Simulation summary

r2SCAN predicts that La3N2Se in P-3m1 (remark: metallic, and in good metals electrons carry most of the heat) has a Pugh's ductility index (B/G) of 1.93, a longitudinal speed of sound of 5.13 km/s, a vt of 2.84 km/s, a mean acoustic wave velocity of 3.16 km/s, a Debye temperature of 338 K and a κph,min of 0.78 W m⁻¹ K⁻¹.
r2SCAN gives As₄La₂PdRh₃ in P-4m2 (remark: metallic, and in good metals electrons carry most of the heat) a Pugh's ductility index (B/G) of 3.01, a longitudinal speed of sound of 4.71 km/s, a vt of 2.26 km/s, a mean acoustic wave velocity of 2.54 km/s, a Debye temperature of 284 K and a κph,min of 0.72 W m⁻¹ K⁻¹.
r2SCAN gives AlGa₃Ni₄ in R3 (remark: metallic, and in good metals electrons carry most of the heat) a Pugh's ductility index (B/G) of 2.22, a longitudinal speed of sound of 5.77 km/s, a vt of 3.06 km/s, a mean acoustic wave velocity of 3.42 km/s, a Debye temperature of 443 K and a κph,min of 1.3 W m⁻¹ K⁻¹.
r2SCAN predicts that As₂GeSc₆Se₃ in C2/m (remark: metallic, and in good metals electrons carry most of the heat) has a Pugh's ductility index (B/G) of 1.48, a longitudinal speed of sound of 5.78 km/s, a vt of 3.45 km/s, a mean acoustic wave velocity of 3.82 km/s, a Debye temperature of 414 K and a κph,min of 0.94 W m⁻¹ K⁻¹.
r2SCAN gives Ba3MgIn2 in P4/mmm (remark: metallic, and in good metals electrons carry most of the heat) a Pugh's ductility index (B/G) of 1.66, a longitudinal speed of sound of 2.89 km/s, a vt of 1.67 km/s, a mean acoustic wave velocity of 1.86 km/s, a Debye temperature of 162 K and a κph,min of 0.30 W m⁻¹ K⁻¹.
r²SCAN+rVV10 predicts that IrSbSe₄ in C2/m has a Pugh's ductility index (B/G) of 1.50, a longitudinal speed of sound of 3.20 km/s, a vt of 1.90 km/s, a mean acoustic wave velocity of 2.11 km/s, a Debye temperature of 218 K and a κph,min of 0.47 W m⁻¹ K⁻¹.
r2SCAN predicts that Co₃NiZr₄ in Pmm2 (remark: metallic, and in good metals electrons carry most of the heat) has a Pugh's ductility index (B/G) of 4.48, a longitudinal speed of sound of 4.75 km/s, a vt of 1.97 km/s, a mean acoustic wave velocity of 2.23 km/s, a Debye temperature of 261 K and a κph,min of 0.75 W m⁻¹ K⁻¹.
r²SCAN+rVV10 predicts that S₂Se₃ in Cc has a Pugh's ductility index (B/G) of 2.40, a longitudinal speed of sound of 1.90 km/s, a vt of 0.98 km/s, a mean acoustic wave velocity of 1.10 km/s, a Debye temperature of 103 K and a κph,min of 0.21 W m⁻¹ K⁻¹.